gas-phase protolytic ligand exchange between RhH(CO)4 and CH3C(O)OH forming Rh(CH3C(O)O)(CO)4 and H2 by PBE0-D3(BJ)//ωB97X-D3(BJ) (remark: the same calculation in ωB97M-V missed its lab check on transition metals' reaction enthalpies) => enthalpy of reaction at 298 K 61.7 kJ mol⁻¹